| compound | space group | system | method | remark | formation energy per step period at the center of the chemical potential range bounded by the pure elements [meV] | formation energy per unit length of step edge (chemical potentials centered between the pure-element bounds) [meV/Å] | formation energy per step period at the chemical potential of elemental ruthenium [meV] | formation energy per step period at the chemical potential of elemental aluminum [meV] |
|---|---|---|---|---|---|---|---|---|
| RuAl | Pm-3m | step along [011] on the Al-ended (100) surface, unreconstructed, one layer high, from the vicinal (6 -1 1) surface with terraces 12.6 Å wide, third lowest-energy edge termination in PBEsol at midway chemical potentials, whose least coordinated atom is Al with 7 neighbours, with 1 fewer Al atom per period than the crystal and its terraces would have | LDA on rescaled PBEsol geometries | the same calculation in r2SCAN+rVV10 missed its lab check | 2394 | 571.7 | 1766 | 3022 |